According to DFT (r2SCAN), the bcc W Σ57 (445)[1-10] symmetric tilt grain boundary has a shortest W–W interatomic distance of 2.42 Å.